DFT results

the reaction Hf(cyclo[CCHCHCHCH])(N(CH3)2)3* → Hf(N(CH3)2)3* + cyclo[CCHCHCHCH]* on Hf/N-terminated HfN(100) by rev-vdW-DF2 (remark: this method puts whole depositions too far uphill; an adsorbate's ring lies on the surface, and has nearly left its metal) → energy change of the surface reaction, each species adsorbed on its own 0.71 eV
clean monoclinic HfO2(-111) surface, ligand transfer O* + GeF4 → O-GeF3* + F*, which hands F to a top Hf atom (originally bonded to 6 O), 1.31 nm² supercell by RPBE//r2SCAN+rVV10 (remark: not checked against measurements; the ligand ends on another atom) → ΔE_rxn (separated reactants → product, most favourable site found) -1.17 eV
Co–CH3N(CH3)CH2CHN(CH3)CH3 bond cleavage in Co(CH3N(CH3)CH2CHN(CH3)CH3)Cl2*, yielding CoCl2* and CH3N(CH3)CH2CHN(CH3)CH3*, on Co(0001) by RPBE//rev-vdW-DF2 (remark: this method puts whole depositions too far uphill) → energy change of the surface reaction, each species adsorbed on its own -0.75 eV
the reaction Ta(CH3O)5(NH2)* → Ta(CH3OH)(CH3O)4(NH)* on N-terminated ε-TaN(10-11) by optB88-vdW//rev-vdW-DF2 (remark: this method puts whole depositions too far uphill) → energy change of the surface reaction, each species adsorbed on its own 0.10 eV